With PBEsol ΔSCF on r2SCAN+rVV10 geometries, we obtain for a C atom (in C2H8NSi; bonded to 3 H and C) of the adsorbed product of the step O-SiH2(NEt2)* → O-SiH2(NHEt)* + CH2=CH2 (earlier: SiH2(NEt2)2 binds at O-H and loses NEt2 as HNEt2) on hydroxylated α-cristobalite SiO2(101) (single silanols, 4.9 OH/nm²) (adsorbed at a surface density of 0.61 × 10¹⁴ per cm²) (remark: not checked against measurements; the product may have lower forms) a core-level C 1s binding-energy shift (relative to C bonded to 3 H and C in gaseous SiH2(NEt2)2) of 0.24 eV.